DFT results

a-In–Ga–Zn–O with cation ratio In:Ga:Zn = 3:1:2, O atom (bonded to 2 In and 2 Zn at 1.94 to 2.17 Å), pristine, quenched model 2 by r²SCAN with semicore states (remark: such values missed their lab check; a learned potential made the glass) => electric quadrupole coupling constant C_Q of the O-17 nucleus 4.01 MHz